Calculated properties

Within r²SCAN+rVV10//rev-vdW-DF2, the dissociation of CoH(PF₃)₄* into CoH(PF₃)₃* and PF₃* on the Co/Si-terminated CoSi(100) surface precovered with 14.1 Si atoms per nm² (surface cell area 1.56 nm²) (remark: the same calculation in rev-vdW-DF2 missed its lab check on clean surfaces' barriers; the slab's lower magnetic state isn't used; the clean surface's value is doubtful) is found to have a transition-state destabilisation relative to the clean surface, both energies referenced to the gas (positive = less stable) of 1.16 eV. Within DFT (r2SCAN), an O atom (bonded to 1 Ga and 3 Zn; 3.24 Å from the defect) at an O vacancy holding two H (charge 0; as two H on metals; the missing O was bonded to 2 Ga and 1 Zn; nearest metals Ga at 1.8 Å, Ga at 1.9 Å, Zn at 2.4 Å, Zn at 2.6 Å and Ga at 3.4 Å) in amorphous Ga-Zn oxide (Ga:Zn = 1:1) (remark: such values missed their lab check; a learned potential made the glass; includes a lasting rearrangement of the glass) is found to have a C_Q(¹⁷O) of 1.64 MHz and an electric field gradient asymmetry parameter of 0.59. The recoil ejection of Al(OH) from the surface of AlN(0001) terminated by OH on 75 % and H₂O on 25 % of the top-layer Al atoms (center-of-mass impulse on Al(OH) along the outward normal, with its Al atom 2.28 Å below the highest atom and 3 Al-N bonds to the substrate, cell area 1.00 nm², T = 0 K) was studied in DFT (r2SCAN) (remark: not checked against measurements), where its neutral Al(OH) removal energy at frozen geometry equals 9.81 eV. Within hybrid DFT (HSE06), the Hᵢ–Hᵢ center in alpha-quartz germania (charge +1, spin 1/2, about C1 symmetry, nucleus: O with 1 H at 0.98 Å and 2 Ge at 1.80 to 2.19 Å, 2.19 Å from the atom with the most spin) (remark: this charge is never the stable one) is found to have a Np↑ − Np↓ in the atom's PAW sphere of 0.082 electrons. Within ωB97M-V//ωB97X-D3(BJ), NbI₅ + SiHCl₃ → Nb(SiCl₃)I₄ + HI (silylation, gas phase) (remark: not checked against measurements) is found to have an enthalpy of reaction at 298 K of 74.8 kJ mol⁻¹, a Gibbs free energy of reaction at 100 °C and 1 bar of 84.6 kJ mol⁻¹, a Gibbs free energy of reaction at 200 °C and 1 bar of 87.8 kJ mol⁻¹, a Gibbs free energy of reaction at 300 °C and 1 bar of 90.9 kJ mol⁻¹ and a Gibbs free energy of reaction at 400 °C and 1 bar of 94.0 kJ mol⁻¹. A C atom (in C12H33N4Zr; bonded to 3 H and C; C-C 1.51 Å) of reacted Zr(NEtMe)4 (turned into C12H33N4Zr (with H from the slab, on O)) on amorphous Al₂O₃ with 7.2 OH groups/nm² (adsorbed at an areal density of 0.45/nm²) was studied in r²SCAN+rVV10 (remark: one small patch, and a learned potential made the glass; the surface is metastable, as it has a lower form; other products may be lower), where its r(C-H) equals 1.09 angstrom and its height relative to the topmost heavy atom of the surface before adsorption equals 1.1 angstrom. an unsupported 6-cation-layer (100) slab cleaved from ferroelectric o-Hf₀.₅Zr₀.₅O₂ (Pca21) (polar axis c, Hf and Zr in alternate planes, 1×2 cell, bare, doped with 1 Ce for Hf per 51 Å² cell, dopants in the second cation layer at the face with the lower vacuum level before doping) was studied in r²SCAN on r²SCAN+rVV10 geometries (remark: not checked against measurements), where its solution energy per Ce from fluorite-type (C1) CeO₂, precipitating monoclinic HfO₂ equals 0.559 eV per Ce and its dopant-induced change in the vacuum energy difference across the slab (surface with higher E_vac before doping minus the opposite surface) equals 0.05 eV. the reaction O₂* → 2 O* on Ru(101̄5) precovered with 1.2 dmpd per nm² (1.69 nm² cell, dmpd: 2,4-dimethylpentadienyl) was studied in r²SCAN+rVV10//rev-vdW-DF2 (remark: the same calculation in rev-vdW-DF2 missed its lab check on clean surfaces' barriers), where its reverse reaction barrier with respect to separately adsorbed products equals 3.86 eV. Within harmonic transition-state theory on r²SCAN+rVV10//rev-vdW-DF2, the splitting of an adsorbed H₂ molecule into 2 H adatoms on H-precovered Ir(211), initial H coverage 9.1 nm⁻² (surface cell area 1.09 nm²) (remark: the same calculation in rev-vdW-DF2 missed its lab check on clean surfaces' barriers; a stray imaginary mode, so a lower structure may lie near; the saddle is mainly another motion than the bond's breaking) is found to have a log10 of the forward rate constant in s⁻¹ at 200 °C of 10.5, a log10 of the forward rate constant in s⁻¹ at 300 °C of 10.6, a log10 of the forward rate constant in s⁻¹ at 400 °C of 10.6, a log10 of the reverse rate coefficient in s⁻¹ per surface site at 300 °C, for unit coverages of the reacting species of 4.7 and a log10 of the unblocked reaction probability per gas-surface encounter at 300 °C (no blocking by the layer) of -0.5. calcium interstitial in amorphous Al₃O₃N (+2 charge state, Fermi level at the middle of the gap, averaged over supercells using the most stable site in each) was studied in DFT (r2SCAN) (remark: not checked against measurements; a learned potential made the glass; the glass settled further in some cells), where its E_sol (ref. bulk Ca) equals -1.75 eV and its formation energy with μ_Ca set to the energy of an isolated Ca atom equals -3.86 eV. Within DD-PBE0 on HSE06 geometries, the Si_Hf–Al_Hf center in HfZrO₄ (HZO) in Pc (polar orthorhombic phase, Hf and Zr in alternate (001) planes, charge 0, spin 1/2, about C1 symmetry, nucleus: Si with 4 O at 1.67 to 1.70 Å, part of the defect, 2.86 Å from the atom with the most spin) (remark: a lower, rearranged state exists; the isotropic part lacks core polarization) is found to have an isotropic hyperfine constant a(²⁹Si) of 1.37 MHz and an A_dip(²⁹Si) (A∥ = A_iso + 2A_dip) of -0.41 MHz. Within PBEsol on r²SCAN geometries, zinc interstitial in amorphous Y₂O₃ (energetically preferred site of each cell, arithmetic mean over cells) (remark: not checked against measurements; a learned potential made the glass) is found to have a (0/2+) level relative to the valence band maximum of 2.49 eV. The Ta_Hf–Ba_Hf center in m-hafnia (global-minimum configuration found for each charge state) was studied in hybrid DFT (HSE06) (remark: the spin is unsure; the pair may not be bound; the supercell may bias an open shell's anisotropy; it may have changed its form; not checked against measurements), where its ε(-2/-3) − E_VBM at -2% biaxial (001) strain equals 5.641 eV. Within RPBE on r²SCAN geometries, Li diffusing by the vacancy mechanism in hexagonal TaB₂ (tantalum diboride) in P6/mmm (occupying the Ta lattice site, associated with a missing Ta atom) (remark: not checked against measurements; activation energies built on it missed their lab check) is found to have a barrier to migration parallel to the (001) plane of 5.87 eV, an upper limit on the migration energy for diffusion in all three dimensions of 8.20 eV and a highest saddle-point energy for solute jumps, relative to the most stable solute–vacancy pair of 1.97 eV. Within PW6B95-D3(BJ)//ωB97X-D3(BJ), the gas-phase reaction Ru(dmpd)2 + Si(OH)(NH2)3 → Ru(OSi(NH2)3)(dmpd) + Hdmpd (second reactant: a molecular model of a silanol on nitride; surface modeled: silicon nitride; Hdmpd: 2,4-dimethyl-1,3-pentadiene, dmpd: 2,4-dimethylpentadienyl) (remark: not checked against measurements; the saddle lies below the separated products) is found to have an activation enthalpy ΔH‡ at 298 K for the singlet pathway from isolated reactants of 61.5 kJ mol⁻¹. Within G0W0@ωB97X-D3(BJ)//ωB97X-D3(BJ), gaseous nBuOH (name: 1-butanol) is found to have an ionisation energy of occupied level 1, counted from the highest, degenerate levels grouped of 10.7 eV, an ionisation energy of occupied level 2, counted from the highest, degenerate levels grouped of 11.8 eV, an ionisation energy of occupied level 3, counted from the highest, degenerate levels grouped of 11.9 eV, an ionisation energy of occupied level 4, counted from the highest, degenerate levels grouped of 12.2 eV, an ionisation energy of occupied level 5, counted from the highest, degenerate levels grouped of 13.0 eV and an ionisation energy of occupied level 6, counted from the highest, degenerate levels grouped of 13.5 eV. Within rev-vdW-DF2, the reaction SiH4* + F* → SiH3* + HF* on Ru/Si-terminated CsCl-type RuSi(110) precovered with 12.3 F per nm² (surface cell area 0.97 nm²) (remark: this method missed its lab check on clean surfaces' barriers; the surface itself rearranges; the layer rearranges into a lower form than its reference; an adsorbed state may be short-lived; only a state on top of the layer, and a chemisorbed one may have been missed; it may split as it lands; the layer has a lower arrangement that the search missed; may include a further rebuilding of the surface) is found to have an activation barrier with respect to the separately adsorbed reactants of 1.35 eV. Hf(NMe2)4 adsorbed on bare GaP(110) (coverage 0.80 per nm², intact) was studied in HSE06-D3//r²SCAN+rVV10 (remark: the same calculation in r2SCAN+rVV10 missed its lab check), where its ΔE_ads (negative means binding) equals -2.67 eV. Within r²SCAN+rVV10, the reaction Si-H* + InMe3 → Si-InMe2* + CH4 (ligand exchange on a hydrogen-ended surface) on 4H-SiC(0001), with one H on each top Si atom (0.98 nm² supercell) (remark: not checked against measurements; on the hexagonally stacked one of this polytype's two terraces) is found to have a reactant adsorption energy (negative if bound) of -0.42 eV, a final-state energy with the by-product desorbed, referenced to the isolated reactants of -0.92 eV, a ΔE_rxn from separated reactants to products still adsorbed on the surface of -1.08 eV and a desorption energy E_des of the gaseous product of 0.16 eV. Within PBEsol on HSE06 geometries, a Si dangling bond (backed by three O) with added OH (charge 0; 4.5 Å into the amorphous SiO2 from the interface; nearest its centre are O at 0.5 Å, H at 1.0 Å and Si at 1.3 Å) in a stack of SiO₂ on strained Si₀.₇₅Ge₀.₂₅(110) lattice-matched in plane to Si (remark: atoms' shifts narrowly missed their lab check; one small model of the interface) is found to have a defect-induced initial-state Si 2p binding-energy shift for one atom 3.4 Å from the defect center (lower-valued of 2 site types at that distance) of -0.11 eV, an initial-state contribution to the defect-induced Si 2p binding-energy shift ΔEB of an individual atom 3.4 Å from the defect center (algebraically higher of 2 distinct shifts at that distance) of -0.01 eV, an initial-state contribution to the defect-induced O 1s binding-energy shift of an atom 3.4 Å from the defect's center of 0.10 eV, an initial-state contribution to the defect-induced O 1s binding-energy shift of an atom 3.5 Å from the defect's center of 0.03 eV, an initial-state contribution to the defect-induced O 1s binding-energy shift of an atom 3.6 Å from the defect's center of -0.09 eV and an initial-state contribution to the defect-induced Si 2p binding-energy shift of an atom 3.7 Å from the defect's center of 0.17 eV. Within optB88-vdW//rev-vdW-DF2, N2O adsorbed on Rh(111) precovered with 1.3 hfac per nm² (1.57 nm² cell, hfac: hexafluoroacetylacetonate) (remark: the same calculation in rev-vdW-DF2 missed its lab check on clean surfaces; the clean surface's cell may differ in width) is found to have a change in adsorption energy relative to the clean surface (positive = weaker binding) of 0.00 eV. Fe_B in hexagonal ZrB₂ (zirconium diboride) in P6/mmm was studied in DFT (r2SCAN) (remark: not checked against measurements; may not be converged with the cell's size), where its heat of solution of iron (references: bulk Fe and bulk B) equals 4.28 eV. The etch step *Zr + *NH2 + HCl(g) → *Zr-Cl + NH3(g) (HCl turning NH2 into NH3; once the site has reacted with 2 HCl) on bare ZrN(100) surface (1.36 nm² surface cell) was studied in RPBE//r²SCAN+rVV10 (remark: not checked against measurements; a barrierless path may exist; a higher saddle may lie on the way; the saddle covers only a later part of the step; the saddle covers only part of the step), where its reverse barrier from the adsorbed products equals 1.93 eV. Within TASK, arsenic on the gallium site near the Al₂O₃/arsenic-terminated In₀.₅Ga₀.₅As(001) interface (2.3 Å deep in In₀.₅Ga₀.₅As, interface 1, top As-terminated In₀.₅Ga₀.₅As(001)/Al₂O₃ interface) (remark: one site in one model; a metastable level in HSE06; the same calculation in HSE06 missed its lab check) is found to have a thermodynamic charge transition level ε(-1/-2) referenced to the In₀.₅Ga₀.₅As valence band maximum of 0.71 eV. the carbon interstitial (C_i) in the vicinity of the SiO₂–4H-SiC(11̄00) interface (1.0 Å into the amorphous SiO2 from interface 2, bonded to 1 C + 1 O at charge +2, bonded to 1 C + 1 O + 1 Si at charge -2, Fermi level at the VBM of 4H-SiC, against graphite) was studied in DFT (r2SCAN) (remark: one site in one model; not converged with the cell's size; not checked against measurements), where its ΔEf, charge state -2 equals 7.98 eV. Within ωB97M-V//ωB97X-D3(BJ), gaseous RuF4I is found to have a spin multiplicity of the ground state of 4. Within r²SCAN+rVV10 on rev-vdW-DF2 geometries, an ordered monolayer of the phosphonic acid C10H6F17O3P (R-PO(OH)2 → RPO3* + H2, R = 1H,1H,2H,2H-perfluorodecyl) on bare Ta(110) surface (surface density 2.61 molecules per nm², 1 in each cell) (remark: not checked against measurements) is found to have a ΔE_rxn per molecule (vs uncoated surface + gas, negative if favourable) of -5.02 eV and a work function of the bare surface of 5.02 eV. Within r²SCAN molecular dynamics, one impact of a neutral 25 eV Ar atom on (111)-oriented Si slab with each top Si atom singly terminated by Cl (incident along the surface normal, on a trajectory passing 1.72 Å from the Cl atom 2.1 Å above the top and 1.72 Å from the Si atom at the top, substrate at 0 K) (remark: not checked against measurements; a longer run might end differently; one trajectory, not a mean) is found to have a number of unhealed bond breaks in the slab of 0.00. A C atom (bonded to H, 2 C and Ru, and to Ni of the surface) of intact adsorbed RuCp2 on clean NiSi(010) (Pnma setting, b the shortest axis) (adsorbed at an areal density of 0.89/nm²) was studied in PBEsol ΔSCF on r²SCAN+rVV10 geometries (remark: not checked against measurements; the thin slab distorts; the surface is metastable, as it has a lower form; partly dissociated, with a bond stretched by over 18%), where its vacuum-referenced C 1s binding-energy shift (work function of the adsorbate-free surface added) vs. C bonded to H, 2 C and Ru in gas-phase bis(cyclopentadienyl)ruthenium equals -0.69 eV. Within RPBE on r²SCAN geometries, K diffusing by the vacancy mechanism in hexagonal Hf (hafnium) in P6₃/mmc (occupying the Hf lattice site, associated with a missing Hf atom) (remark: not checked against measurements) is found to have a migration barrier in all three dimensions of 1.24 eV, a highest saddle-point energy for solute jumps, relative to the most stable solute–vacancy pair of 1.24 eV and a vacancy–solute binding energy, positive for attraction of 0.64 eV. an NbOI2-type monolayer of NbOClI (Cl above, I below) (relaxed from a polar start) was studied in r²SCAN+rVV10 (remark: not checked against measurements), where its length of the shortest Nb–O bond at the 6-coordinated Nb site equals 1.83 angstrom, its longest Nb–O contact around Nb in 6-fold coordination equals 2.05 angstrom, its length of the shortest Nb–Cl bond at the 6-coordinated Nb site equals 2.47 angstrom, its longest Nb–Cl contact around Nb in 6-fold coordination equals 2.59 angstrom, its length of the shortest Nb–I bond at the 6-coordinated Nb site equals 2.75 angstrom and its longest Nb–I contact around Nb in 6-fold coordination equals 2.86 angstrom. Within hybrid DFT (HSE06), interstitial C in galena (PbS) in Fm-3m is found to have a nearest-neighbour C–S distance, charge state +4 of 1.71 angstrom, a nearest-neighbour C–S distance, charge state +3 of 1.77 angstrom, a nearest-neighbour C–S distance, charge state 0 of 1.67 angstrom, a nearest-neighbour C–S distance, charge state -1 of 1.70 angstrom and a nearest-neighbour C–S distance, charge state -2 of 1.74 angstrom.